DFT results

* Si(110), with one H on each top Si atom, etch step (*Si)(*SiH)2SiH + H2O(g) → (*Si)(*SiH)SiH(OH) + *SiH2 (H2O breaking the Si-Si chain bond), 1.25 nm² cell: HSE06-D3(BJ)//r2SCAN+rVV10 with a ωB97M-V cluster correction (remark: r2SCAN+rVV10 missed its lab check on barriers) activation energy E$_a$ with respect to the adsorbed reactant state 1.94 eV, TS energy relative to isolated reactants 1.81 eV, reverse barrier 1.69 eV, ΔE‡_overall (maximum of E$_j$ − E$_i$ with state j after state i) 1.94 eV
* YF$_3$(010), reaction YCl* + 2 F* → Y vacancy + YF2Cl(g) at a top Y atom (originally bonded to 8 F), surface unit cell of 1.66 nm²: RPBE//r2SCAN+rVV10 (remark: not checked against measurements) energy change on desorption of the etch product 3.26 eV
* IGZO (P2/m, #10), nearest-neighbor N$_{\mathrm{O}}$–V$_{\mathrm{Zn}}$ pair, Ga and Zn ordered in rows, charge -2, spin 1/2, on the O site with 2 Ga and 2 Zn at a mean 2.03 Å, about Cs symmetry, nucleus: In with 6 O at 2.14 to 2.23 Å, 3.1 Å from the atom with the most spin: r2SCAN on HSE06 geometries ¹¹⁵In nuclear quadrupole coupling constant 147 MHz, Voronoi spin population of the atom -0.001 electrons
* the reaction MoBr2* → MoBr* + Br* on Si-terminated tetragonal MoSi2(112) precovered with 12.1 O per nm², 1.24 nm² cell: harmonic transition-state theory on rev-vdW-DF2 (remark: this method missed its lab check on clean surfaces' barriers; the surface itself rearranges; the layer rearranges into a higher form than its reference, and a lower one may exist; the layer has a lower arrangement that the search missed; the saddle has no imaginary mode on a rigid slab; may include a further rebuilding of the surface; the products may have a lower form, or attract) log10 of the reverse rate constant in s⁻¹ at 300 °C, per site at unit coverages 6.7
* a free-standing (011) film of 10 cation layers cut from polar orthorhombic (Pca21) HfO2, polar axis c, bare: r2SCAN+rVV10 (remark: not checked against measurements; it may have no barrier to the lower form; only metastable) out-of-plane distance between metal-ion layers 7 and 8, numbered from the positively poled face 1.684 Å, out-of-plane distance between metal-ion layers 8 and 9, numbered from the positively poled face 1.970 Å, out-of-plane distance between metal-ion layers 9 and 10, numbered from the positively poled face 1.482 Å
* the reaction CHCCHC* → CCHC* + CH* on Rh(111): rev-vdW-DF2 (remark: not checked against measurements) energy change of the surface reaction, each species adsorbed on its own 0.07 eV
* loss of one Cl atom from adsorbed Al(CH$_3$)Cl to the Ru(0001) surface, leaving Al(CH$_3$)* and Cl*: r2SCAN+rVV10//rev-vdW-DF2 (remark: this method puts whole depositions too far uphill) energy change of the surface reaction, each species adsorbed on its own -0.46 eV
* gas-phase dissociative electron attachment e⁻ + SiH(NEt2)2 → SiH(NEt2) + NEt2⁻: B2GP-PLYP-D3(BJ)//ωB97X-D3(BJ) (remark: not checked against measurements) reaction threshold energy from thermochemistry at 0 K 1.54 eV